Calculated properties

We ran HSE on SrIn (No. 166) (started as R-3m) and found that its electronic DOS in a window of about ±0.2 eV centered on the Fermi energy is 0.212 states/eV per atom, its average band velocity magnitude at E$_F$ is 3.144 10⁵ m/s, its Voigt–Reuss–Hill shear modulus is 15.28 GPa, its E$_{Hill}$ is 37.25 GPa, its elastic stiffness c11 is 47.47 GPa and its elastic stiffness c12 is 20.02 GPa.
We ran SCAN+rVV10 on Sn$_3$S$_4$Te$_2$ (No. 156) and found that its electronic DOS in a window of about ±0.2 eV centered on the Fermi energy is 0.264 states/eV per atom.
We ran PBEsol+SOC on FeCoPt (No. 194) (at 6 GPa) and found that its electronic DOS in a window of about ±0.2 eV centered on the Fermi energy is 0.554 states/eV per atom, its max. atomic spin moment m$_s$ is 2.731 μ_B and its max. abs. orbital moment on a single atom is 0.092 μ_B.
When CuAsSe (No. 11) is calculated with HSE, the electronic DOS in a window of about ±0.2 eV centered on the Fermi energy is 0.436 states/eV per atom.
We ran r²SCAN on Lu$_3$IrO (No. 167) (on the lattice of Sc3IrO) and found that its electronic DOS in a window of about ±0.2 eV centered on the Fermi energy is 0.690 states/eV per atom.
We ran r²SCAN on AlB2 (P6/mmm) (-2% uniaxial strain along [1-100]) and found that its electronic DOS in a window of about ±0.2 eV centered on the Fermi energy is 0.116 states/eV per atom, its total energy per atom referenced to zero strain is 6.568 meV/atom and its σ (uniaxial, tension positive) is -12.24 GPa.
We ran r²SCAN on Ti2NbRu3 (Amm2) and found that its electronic DOS in a window of about ±0.2 eV centered on the Fermi energy is 0.835 states/eV per atom.
We ran GGA-PBEsol on Fe$_2$PtNi$_5$ (No. 65) (+1% biaxial strain in the (001) plane) and found that its electronic DOS in a window of about ±0.2 eV centered on the Fermi energy is 0.794 states/eV per atom, its DOS spin polarization near E$_F$ is -59.70 %, its max. atomic spin moment m$_s$ is 2.915 μ_B, its total energy per atom referenced to zero strain is 1.737 meV/atom and its direction-averaged in-plane stress σ$_{ip}$ (positive for tension) is 2.532 GPa.
We ran LDA on AuCu$_2$Al (No. 123) and found that its electronic DOS in a window of about ±0.2 eV centered on the Fermi energy is 0.301 states/eV per atom and its average band velocity magnitude at E$_F$ is 10.52 10⁵ m/s.
When Sc2Rh4ZnSn (R-3m) is calculated with GGA-PBEsol, the electronic DOS in a window of about ±0.2 eV centered on the Fermi energy is 0.189 states/eV per atom, the Voigt–Reuss–Hill shear modulus is 81.83 GPa, the E$_{Hill}$ is 212.6 GPa, the elastic stiffness c11 is 294.9 GPa, the elastic stiffness c12 is 122.0 GPa and the elastic stiffness c13 is 113.1 GPa.
When PuSe (Pm-3m) is calculated with GGA-PBEsol, the electronic DOS in a window of about ±0.2 eV centered on the Fermi energy is 2.015 states/eV per atom, the average band velocity magnitude at E$_F$ is 0.977 10⁵ m/s, the DOS spin polarization near E$_F$ is 91.42 %, the Voigt–Reuss–Hill shear modulus is 46.02 GPa, the E$_{Hill}$ is 117.3 GPa and the elastic stiffness c11 is 146.5 GPa.
We ran WC on WPd$_2$NiGe$_2$ (No. 115) (at 6 GPa) and found that its electronic DOS in a window of about ±0.2 eV centered on the Fermi energy is 1.000 states/eV per atom.
When Y$_4$N$_3$ (No. 166) is calculated with WC, the electronic DOS in a window of about ±0.2 eV centered on the Fermi energy is 0.226 states/eV per atom.
We ran r2SCAN+D3(BJ) on Pd$_3$SeS$_5$ (No. 146) (+2% biaxial strain in the (0001) plane) and found that its electronic DOS in a window of about ±0.2 eV centered on the Fermi energy is 0.314 states/eV per atom, its total energy per atom referenced to zero strain is 7.922 meV/atom and its direction-averaged in-plane stress σ$_{ip}$ (positive for tension) is 3.509 GPa.
When rock-salt silicon carbide (No. 225) is calculated with GGA-PBEsol, the electronic DOS in a window of about ±0.2 eV centered on the Fermi energy is 0.150 states/eV per atom, the average band velocity magnitude at E$_F$ is 4.826 10⁵ m/s and the relative energy vs. the R3m polymorph is 657.3 meV/atom.
When ordered Sc$_2$In$_{0.5}$Ga$_{0.5}$N (No. 187) is calculated with LDA, the electronic DOS in a window of about ±0.2 eV centered on the Fermi energy is 0.523 states/eV per atom.
We ran OFR2 on CaIrGaSn (No. 36) and found that its electronic DOS in a window of about ±0.2 eV centered on the Fermi energy is 0.469 states/eV per atom.
We ran MS-B86bl on Ag (Fm-3m) (+0.75% biaxial strain in the (110) plane) and found that its electronic DOS in a window of about ±0.2 eV centered on the Fermi energy is 0.265 states/eV per atom, its average band velocity magnitude at E$_F$ is 14.27 10⁵ m/s, its total energy per atom referenced to zero strain is 0.790 meV/atom and its direction-averaged in-plane stress σ$_{ip}$ (positive for tension) is 1.164 GPa.
We ran GGA-PBEsol on Pd (Fm-3m) (remark: doubtful) and found that its electronic DOS in a window of about ±0.2 eV centered on the Fermi energy is 2.205 states/eV per atom.
When Pd$_2$NiSi$_4$ (No. 12) (+0.8% uniaxial strain along [100]) is calculated with LDA, the electronic DOS in a window of about ±0.2 eV centered on the Fermi energy is 0.340 states/eV per atom.
When CaNiN (calcium nickel nitride) (No. 123) is calculated with r²SCAN, the electronic DOS in a window of about ±0.2 eV centered on the Fermi energy is 0.480 states/eV per atom and the average band velocity magnitude at E$_F$ is 4.754 10⁵ m/s.
When Ru$_2$Ir$_4$CoCu (No. 21) is calculated with GGA-PBEsol, the electronic DOS in a window of about ±0.2 eV centered on the Fermi energy is 1.238 states/eV per atom, the DOS spin polarization near E$_F$ is -0.62 % and the max. atomic spin moment m$_s$ is 0.231 μ_B.
When Pb$_2$MgNSb (No. 123) is calculated with PBEsol+SOC, the electronic DOS in a window of about ±0.2 eV centered on the Fermi energy is 0.353 states/eV per atom.
We ran GGA-PBEsol on YGa (No. 63) (+2% uniaxial strain along [100]) and found that its electronic DOS in a window of about ±0.2 eV centered on the Fermi energy is 0.825 states/eV per atom, its average band velocity magnitude at E$_F$ is 3.065 10⁵ m/s, its total energy per atom referenced to zero strain is 2.140 meV/atom and its σ (uniaxial, tension positive) is 1.575 GPa.
When Ba2PtIrSb2 (P-6m2) is calculated with OFR2, the electronic DOS in a window of about ±0.2 eV centered on the Fermi energy is 0.898 states/eV per atom.
We ran r2SCAN+SOC on Zr$_3$Ga$_2$ (No. 127) and found that its electronic DOS in a window of about ±0.2 eV centered on the Fermi energy is 1.034 states/eV per atom.
We ran GGA-PBEsol on Bi (bismuth) (No. 62) and found that its electronic DOS in a window of about ±0.2 eV centered on the Fermi energy is 0.447 states/eV per atom and its average band velocity magnitude at E$_F$ is 6.095 10⁵ m/s.
When Ca$_2$PbBiO$_6$ (No. 146) (-1.5% biaxial strain in the (10-10) plane, other dimensions held) is calculated with r²SCAN, the electronic DOS in a window of about ±0.2 eV centered on the Fermi energy is 0.185 states/eV per atom, the total energy per atom referenced to zero strain is 6.115 meV/atom and the direction-averaged in-plane stress σ$_{ip}$ (positive for tension) is -4.167 GPa.
When A15 Ti$_3$Ir is calculated with LDA, the electronic DOS in a window of about ±0.2 eV centered on the Fermi energy is 1.399 states/eV per atom.
When ZrW$_3$Si$_2$ (No. 42) (on the lattice of ZrTa3Si2) is calculated with GGA-PBEsol, the electronic DOS in a window of about ±0.2 eV centered on the Fermi energy is 0.831 states/eV per atom.
We ran LDA on MoCo3 (I4/mmm) (on the lattice of MoPt3) and found that its electronic DOS in a window of about ±0.2 eV centered on the Fermi energy is 1.574 states/eV per atom, its average band velocity magnitude at E$_F$ is 2.043 10⁵ m/s, its DOS spin polarization near E$_F$ is -44.64 % and its max. atomic spin moment m$_s$ is 1.204 μ_B.
We ran optB88-vdW on Pd5Cu (P-6m2) and found that its electronic DOS in a window of about ±0.2 eV centered on the Fermi energy is 1.683 states/eV per atom.